r2SCAN+rVV10 on rescaled r2SCAN geometries run on Al3Sc (Pm-3m), Br trapped at a vacancy of Sc (remark: not checked against measurements) finished: base-10 logarithm of the number of vacancies per host atom needed to bind half of the bromine atoms at 100 °C = -33.1, base-10 logarithm of the number of vacancies per host atom needed to bind half of the bromine atoms at 400 °C = -18.2, base-10 logarithm of the number of vacancies per host atom needed to bind half of the bromine atoms at 800 °C = -11.3
PBEsol on rescaled r2SCAN geometries run on RuSi (No. 221), bound Br–vacancy pair, with the vacancy on the Ru site, (remark: not checked against measurements; the small cell strains the interstitial, raising its energy) finished: base-10 logarithm of the number of vacancies per host atom needed to bind half of the bromine atoms at 100 °C = -74.0, base-10 logarithm of the number of vacancies per host atom needed to bind half of the bromine atoms at 400 °C = -41.1, base-10 logarithm of the number of vacancies per host atom needed to bind half of the bromine atoms at 800 °C = -25.9